crystal	symmetry	system	method	WF [eV]	measured
MoZrGe	Pnma, no. 62	(001)-oriented surface, 12.4 Å thick film	hybrid DFT (HSE06)	4.22	-
Ni<sub>4</sub>Pd<sub>3</sub>Co<sub>2</sub>	C2/m, no. 12	(001)-oriented surface, 16.5 Å thick film	DFT (r2SCAN)	4.78	-
ScIrCoGa	F-43m	(110) surface, 12.9 Å film	DFT (LDA)	4.23	-
Cu3Ge	Pm-3m	(311) surface, 11.0 Å film	optPBE-vdW	4.62	Cu3Ge (ε1, orthorhombic, Pmmn): work function 4.47 eV (film, epitaxial on c-plane sapphire, average, calibrated against HOPG, KPFM)
LaCa<sub>4</sub>Sr<sub>2</sub>	P3m1, no. 156	(11-20)-oriented surface, 7.8 Å thick film	DFT (r2SCAN)	2.63	-
anti-rutile Ti<sub>2</sub>N	-	(101)-oriented surface, 5.1 Å thick film	hybrid DFT (HSE06)	2.88	-
Ba2SrSb2	P-3m1	(10-10) surface, 9.9 Å film	DFT (PBEsol)	3.27	-
ZnSc<sub>2</sub>N	Cmcm, no. 63	(001)-oriented surface, 4.4 Å thick film	hybrid DFT (HSE06)	2.75	-
GaIn<sub>2</sub>Te<sub>2</sub>Se	I4mm, no. 107	(100)-oriented surface, 8.4 Å thick film	DFT (LDA)	4.72	-
Mg2Au3Bi	P4/mmm	(101) surface, 6.3 Å film	DFT (PBEsol)	3.77	-
InRuSc<sub>2</sub>	P4/mmm, no. 123	(110)-oriented surface, 6.9 Å thick film	v2-sregTM	4.17	-
Mg3Hf2	R-3m	(11-20) surface, 11.1 Å film	DFT (r2SCAN)	3.39	-
AuGeTe<sub>4</sub>	-	(100)-cut slab, approximately 10 Å thick, indexed in the unit cell of the ordered structure	DFT (LDA)	5.05	-
Ni<sub>7</sub>Mo<sub>6</sub>	R-3m, no. 166	(10-11)-oriented surface, 4.0 Å thick film	HSEsol	4.42	-
InAuAg<sub>2</sub>	P3m1, no. 156	(11-20)-oriented surface, 7.5 Å thick film	WC	4.22	-
AuZr<sub>8</sub>	I4/mmm, no. 139	(001)-oriented surface, 8.4 Å thick film	DFT (PBEsol)	3.67	-
Y2RuNi	Fm-3m	(110) surface, 9.5 Å film	vdW-DF3-opt2	3.69	-
AlCu<sub>2</sub>Co	C2/m, no. 12	(010)-oriented surface, 5.4 Å thick film	r²SCAN+rVV10	4.23	-
Au2Cu2Sn	P4/mbm	(100) surface, 10.4 Å film	hybrid DFT (HSE06)	4.58	-
MoSi<sub>2</sub>	-	(101)-cut slab, ca. 12 Å thick	DFT (PBEsol)	5.04	-
PtIrLaSi<sub>2</sub>	P4/nmm, no. 129	(100)-oriented surface, 6.3 Å thick film	vdW-DF-cx	3.79	-
Zr6AlO	R-3	(11-20) surface, 8.4 Å film	hybrid DFT (HSE06)	3.61	-
Cu<sub>3</sub>Co	C2/m, no. 12	(010)-oriented surface, 6.1 Å thick film	HISS	4.24	-
IrSc<sub>6</sub>As<sub>2</sub>	P-62m, no. 189	(10-10)-oriented surface, 19.0 Å thick film	DFT (LDA)	2.53	-